First-principles data

r2SCAN+rVV10 predicts that the reaction Ta(NMe2)5 → TaC8H23N4* + C2H6N* + H* (in which further bonds part too; Ta(NMe2)5 = pentakis(dimethylamido)tantalum) on bare Mo(110) (1.12 nm² cell) (remark: other bonds change too) has a Bader charge of the reacting Mo atom at the transition state of 0.25 e, a Bader charge of the reacting C atom at the transition state of 0.24 e and a Bader charge of the reacting H atom at the transition state of -0.21 e. transition-state theory on rev-vdW-DF2//r2SCAN+rVV10 gives the reaction O-[C3H9Si]* + MoO2Br2 → O-MoOBr2(O[C3H9Si])* at a full inhibitor layer of (dimethylamino)trimethylsilane (bound by SiMe3(NMe2) + H* → SiC3H9* + C2H7N; 2.8 per nm²) on amorphous SiO2 surface bearing 4.1 OH groups per nm² (1.45 nm² cell, gas at 10 Pa) (remark: not checked against measurements; one patch of a glass that a learned potential made; the product can fall back, so it assumes a further step that takes 1 s; the slab has a lower form; with estimated vibrations) a log10 of the net rate per site in s⁻¹, ignoring competing reactions (250 °C) of -14.3, a log10 of the net rate per site in s⁻¹, ignoring competing reactions (400 °C) of -13.7 and a log10 of the net rate per site in s⁻¹, ignoring competing reactions (550 °C) of -13.8. HISS gives O-site Cl in amorphous In-Zn mixed oxide ([In]:[Zn] = 1:1) (at an O site originally bonded to Zn at 1.97 Å, In at 2.17 Å, In at 2.17 Å, In at 2.22 Å) (remark: a learned potential made the glass; not checked against measurements; one site in one model) a reaction energy of filling the O vacancy (negative if favourable) (from ½Cl2, charge 0 when empty and +1 when filled, Fermi level at the conduction band minimum) of -2.49 eV and a reaction energy of filling the O vacancy (negative if favourable) (from ½Cl2, charge +2 when empty and +1 when filled, Fermi level at the conduction band minimum) of -2.25 eV. B3LYP-D4/C-PCM with no outer waters predicts that [Co(C6H5O7)(H2O)3]- (solvent: water) (octahedral, quartet, ligand bound by 1 alcohol OH and 2 carboxyl O, protonated at coordinated alcohol O; ligand, in any protonation state: citrate) has a shortest bond length from Co to the ligand's carboxyl O of 2.057 Å, a longest bond length from Co to the ligand's carboxyl O of 2.064 Å, a bond length from Co to the ligand's alcohol OH of 2.113 Å, a shortest bond length from Co to water of 2.136 Å and a longest bond length from Co to water of 2.157 Å.